Q: What does r²SCAN+D3(BJ) give for La2Si2O7 (space group P21)?
A: The heat of formation is -3.35 eV/atom.

Task: estimate the WC result for trigonal InAlPSb (space group P3m1, trigonal).
Answer: heat of formation -0.19 eV/atom

Task: estimate the r²SCAN+rVV10 result for HfTiTe4 (space group P2/m) (remark: doubtful: it includes the strain energy of another functional's geometry).
Answer: heat of formation -0.89 eV/atom

Task: estimate the HSE06 result for rhombohedral CdPb2Br6 (space group R-3m, rhombohedral) (remark: doubtful: it includes the strain energy of another functional's geometry).
Answer: heat of formation -1.02 eV/atom

Q: What does PET-OMat-S (machine-learned potential) give for In2GaP3 (space group Immm)?
A: The heat of formation is 0.03 eV/atom.

Task: estimate the AM05 result for monoclinic Cu2ZnSiSSe3 (space group Cm, monoclinic) (ordered, space group Cm, 50% unlike pairs) (remark: doubtful: it includes the strain energy of another functional's geometry).
Answer: heat of formation -0.33 eV/atom

Task: estimate the LDA result for CdI2-type nickel(IV) oxide (remark: doubtful: it includes the strain energy of another functional's geometry).
Answer: heat of formation -0.98 eV/atom

Task: estimate the HSE06 result for rhombohedral V2Mn3CoGe2 (space group R3m, rhombohedral) (remark: doubtful: it includes the strain energy of another functional's geometry).
Answer: heat of formation 0.23 eV/atom

Task: estimate the MACE-MPA-0 (machine-learned potential) result for tetragonal Pd2NiSiGe2 (space group P-4m2, tetragonal).
Answer: heat of formation -0.29 eV/atom

Q: What does SCAN give for PtCo3Al4 (space group P4/mmm) (remark: doubtful: it includes the strain energy of another functional's geometry)?
A: The heat of formation is -0.80 eV/atom.

Task: estimate the r²SCAN+rVV10 result for LaYNi4Si4 (space group Cmmm).
Answer: heat of formation -0.83 eV/atom

Q: What does PBEsol give for trigonal Ni2Au3CuSn6 (space group P-31m, trigonal)?
A: The heat of formation is -0.24 eV/atom.